Within DFT-r2SCAN, RbLiZnS2 (C2/c) (+4.5% biaxial strain in the (100) plane) is found to have a static dielectric constant of 10.
tetragonal double perovskite GaSr2SbO6 was studied in r2SCAN+D3(BJ), where its static dielectric constant equals 17. Experiment gives GaSr2SbO6 (tetragonal) a static permittivity of 12.7 (at 1 MHz).
Within DFT-r2SCAN, normal spinel Al2MgO4 (+2.4% [111] uniaxial strain, lateral dimensions fixed) is found to have a static dielectric constant of 8. When unstrained Al2MgO4 (spinel, Fd-3m) is measured, the static permittivity is 8.5.
Within DFT-PBEsol, AuBa2P (#225) (remark: doubtful) is found to have a static dielectric constant of 38.
RbCuS (I4/mmm) (started as I-4m2) was studied in DFT-r2SCAN, where its static dielectric constant equals 6.
Li2CaMgBr4Cl2 (P1) (+1% uniaxial strain along [010]) was studied in DFT-PBEsol, where its static dielectric constant equals 9.
Within DFT-r2SCAN, Ba2InO3Br (P4/nmm) is found to have a static dielectric constant of 20.
Within DFT-PBEsol, Zn2Cd2SeTe3 (#25) (remark: doubtful) is found to have a static dielectric constant of 12.
BaSb2O6 (#12) was studied in DFT-PBEsol, where its static dielectric constant equals 11.
La2Br4ICl (Amm2) was studied in DFT-r2SCAN, where its static dielectric constant equals 9.
Mg3BeSeTe3 (#8) was studied in DFT-r2SCAN, where its static dielectric constant equals 8.
Within DFT-r2SCAN, LaKSe2 (#194) is found to have a static dielectric constant of 12.
Within DFT-r2SCAN, InRaO6I (#149) is found to have a static dielectric constant of 9.
ScC3O6H3 (R3m) (on the lattice of YC3O6H3) was studied in DFT-PBEsol, where its static dielectric constant equals 14.
Within DFT-PBEsol, ZnNaP (#187) (remark: doubtful) is found to have a static dielectric constant of 15.
Within DFT-r2SCAN, MgAs2O6 (#12) (remark: doubtful: two programs disagree under PBEsol) is found to have a static dielectric constant of 20.
Within DFT-PBEsol, ZnBe2MgSe4 (#111) is found to have a static dielectric constant of 9.
Within DFT-PBEsol, tetragonal scheelite VBiO4 (+3% biaxial (110) strain at constant perpendicular cell length) is found to have a static dielectric constant of 80. As measured, unstrained VBiO4 (monoclinic scheelite) has a static permittivity of 68 (ceramic, at microwave frequency).
Within DFT-PBEsol, WBa2O5 (#62) (uniaxial strain ∥ [001]: +1%) is found to have a static dielectric constant of 64.
Mg3CdSe4 (#166) was studied in DFT-PBEsol, where its static dielectric constant equals 21.
Within DFT-r2SCAN, CsHBrI (#6) is found to have a static dielectric constant of 7.
Within DFT-r2SCAN, Ag2BaSiS4 (#23) is found to have a static dielectric constant of 11.
Within DFT-PBEsol, Ca2BaSb2 (#164) is found to have a static dielectric constant of 15.
Cs2FrI3Br6 (#12) (lattice fixed to that of FrCs2I3Cl6) was studied in DFT-r2SCAN, where its static dielectric constant equals 7.